When the Os_Hf defect in monoclinic hafnium(IV) oxide (P2_1/c) (net charge +2, spin quantum number 1, approx. C1 local symmetry) is calculated with DD-PBE0 on HSE06 geometries, the sum of Hf atomic spin populations is 0.02 electrons, the sum of O atomic spin populations is 0.64 electrons and the sum of Os atomic spin populations is 1.34 electrons.
When As-doped In2O3 (Ia-3, 9.5×10²⁰ cm⁻³, 3.12% of In sites substituted) (periodic array of neutral dopants, site beside 6 O, at the undoped r2SCAN lattice, second-lowest competing form, moved to the site beside 6 O, site symmetry -3) is calculated with r2SCAN (remark: not checked against measurements), the ΔE relative to the preferred form with site symmetry 1 is 0.09 eV, the mean As nearest-neighbour bond length is 2.145 Å and the displacement Δr of As relative to the host lattice site is 0.00 Å.
We ran LAK on r²SCAN geometries on an O atom (bonded to 1 In and 2 Ga at 1.86 to 2.15 Å) in a-InGaO (In:Ga = 1:2) (defect-free, melt-quenched sample 5) (remark: such values missed their lab check; a learned potential made the glass; the sign means little, as η is near 1) and found that its nuclear quadrupole coupling constant C_Q of ¹⁷O is 4.52 MHz.
We ran ωB97M-V/SMD//B3LYP-D4 on the oxidation of the Si-Si bond in the SiF3-Si(SiH3)(GeH3)2 cluster (a model for SiGe) by CH3C(O)OOH in aqueous medium (microsolvated by 3 additional H2O, c(etchant) = 1 mol/L, oxidation in multiple steps) (remark: this method missed its lab check) and found that its ΔG‡ component at 25 °C from the electronic energy in vacuum is 25.8 kJ mol⁻¹, its continuum solvation correction ΔΔG_solv to the free-energy barrier at 25 °C is -42.0 kJ mol⁻¹, its ΔZPVE term in ΔG‡ (25 °C) is 0.8 kJ mol⁻¹, its thermal correction to ΔH‡ at 25 °C (ZPE not included) is 0.5 kJ mol⁻¹ and its −TΔ‡S (25 °C) is 56.5 kJ mol⁻¹.
We ran ωB97M-V//ωB97X-D3(BJ) on SiH(CH3)3 + GeH2 → CH3Si(CH3)2GeH3 (insertion, gas phase) and found that its ΔH_rxn at 298 K is -165.7 kJ mol⁻¹, its ΔG_r at 1 bar and 100 °C is -109.6 kJ mol⁻¹, its ΔG_r at 1 bar and 200 °C is -94.3 kJ mol⁻¹, its ΔG_r at 1 bar and 300 °C is -79.1 kJ mol⁻¹ and its ΔG_r at 1 bar and 400 °C is -64.0 kJ mol⁻¹.
We ran r²SCAN+rVV10 on the reaction Si-O + NH3 → Si-NH2 + H-O of one molecule with one Si-O bond in Zn2SiO4 glass (one representative site: d(Si–O) = 1.64 Å, attacked Si neighbors 4 O, leaving O neighbors 1 Si + 2 Zn, ∠Si–O–X = 121°, 125° from this bond) (remark: this method missed its lab check on reaction energies; a learned potential made the glass; other bonds change too; the search is unsure in glasses with a metal) and found that its Δ_rE relative to the infinitely separated molecule and glass, negative if exoergic is 1.20 eV.
When the recoil ejection of AlBr from the surface of aluminum (110) (clean starting surface, added bromine coverage 6.7 nm⁻²) (3.651 eV outward recoil normal to the surface applied to all of AlBr including shared ligands, one trajectory, 7 Al-Al, 1 Al-Br, 1 Br-Al bonds to the surface, Al 2.24 Å below the highest atom, A = 0.90 nm², T = 0 K) is calculated with r²SCAN molecular dynamics, the force on the AlBr group directed back towards the surface at 195.98 fs is 0.83 eV/Å, the force on the AlBr group directed back towards the surface at 246.62 fs is 0.45 eV/Å and the force on the AlBr group directed back towards the surface at 305.06 fs is 0.11 eV/Å.
We ran rev-vdW-DF2 on Ru(acac)3 adsorbed on Al-terminated RuAl(100) precovered with 2.5 CH3 per nm² (1.61 nm² cell, acac: acetylacetonate) and found that its q_ads (Bader) is -2.43 e, its work function change upon adsorption, ΔΦ is -0.61 eV and its maximum harmonic vibrational wavenumber of the adsorbate is 3108 cm⁻¹.
We ran HSE06 on an O vacancy in the near-interface region of crystalline monoclinic ZrO2(001) on amorphous SiO2 (depth 1.8 Å into m-ZrO2 measured from interface 2, 3 Zr neighbours) (remark: one site in one model; this method missed its lab check) and found that its isotropic hyperfine coupling constant A_iso of the 91Zr nucleus with the most spin density, charge state -1 is 11.6 MHz.
When the reaction 5 MoBr4(g) + 29/3 SiH3CH3(g) → Mo5Si3(s) + 20/3 SiBr3CH3(g) + 13 H2(g) + 3 CH4(g) is calculated with ωB97M(2) with measured sublimation enthalpies and rev-vdW-DF2's formation energy of the solid (remark: the same calculation in ωB97M-V missed its lab check), the enthalpy of reaction at 298 K is -20.22 eV.
When a Mg_Si-Li_i pair in alpha-quartz silicon(IV) oxide (charge 0, spin 1/2, about C1 symmetry, nucleus: Mg with 4 O at 1.83 to 1.99 Å and 1 Li at 2.60 Å, part of the defect, 1.99 Å from the atom with the most spin) is calculated with DD-PBE0 on HSE06 geometries, the ²⁵Mg quadrupolar coupling constant C_Q is -16.6 MHz and the spin density integrated over the atom's Voronoi cell is -0.002 electrons.
We ran r2SCAN on GaN, layered hexagonal, buckling suppressed by constraint, cation-site dopants Sr (8.33%) and Ge (8.33%) (0 GPa, Ga40Sr4Ge4N48 quasirandom supercell, single configuration) (remark: not checked against measurements) and found that its ΔE vs. wurtzite (B4) is 462.2 meV per formula unit.
When the Pd_Ga defect in CuAu-I ordered As2GaIn (total magnetization (μB): 0 for q = +1, 1 for q = 0) is calculated with HISS (remark: such barriers missed their lab check, and real ones can be far lower), the classical hole capture barrier at charge 0 from the configuration coordinate diagram is 0.00 eV and the Marcus barrier for hole capture in charge state 0 is 0.00 eV.
We ran r²SCAN ΔSCF on r²SCAN+rVV10 geometries on a Co atom (bonded to 7 C, and to Si of the surface) of intact adsorbed CoCp(CO)2 on pristine (0001) facet of β-phase Si3N4 (surface coverage 0.67 nm⁻²) (remark: not checked against measurements; the surface is metastable, as it has a lower form; less sure for a transition metal in a compound) and found that its Co 2p3/2 core-level shift relative to Co bonded to 7 C in gas-phase CpCo(CO)2 is -0.52 eV, its initial-state part of the Co 2p3/2 shift (relative to Co bonded to 7 C in gaseous CoCp(CO)2) is 0.90 eV and its final-state (screening) part of the Co 2p3/2 shift (relative to Co bonded to 7 C in gaseous CoCp(CO)2) is -1.42 eV.
We ran ωB97M-V//ωB97X-D3(BJ) on the fragmentation of gas-phase Cr(CO)4(OH2)⁺ to H2O⁺ and neutral Cr(CO)4 (remark: not checked against measurements; far from the other functionals; the double hybrid and the other functionals disagree; a ground state's spin is unsure) and found that its energy of dissociation at 0 K is 6.97 eV.
We ran G0W0@ωB97X-D3(BJ)//ωB97X-D3(BJ) on gaseous Mn(O2CH)2 (name: bis(formato)manganese) (remark: not checked against measurements) and found that its binding energy of occupied level 1, counted from the highest, with levels of like energy grouped is 10.7 eV, its binding energy of occupied level 2, counted from the highest, with levels of like energy grouped is 11.6 eV, its binding energy of occupied level 3, counted from the highest, with levels of like energy grouped is 11.8 eV, its binding energy of occupied level 4, counted from the highest, with levels of like energy grouped is 11.9 eV, its binding energy of occupied level 5, counted from the highest, with levels of like energy grouped is 12.1 eV and its binding energy of occupied level 6, counted from the highest, with levels of like energy grouped is 12.2 eV.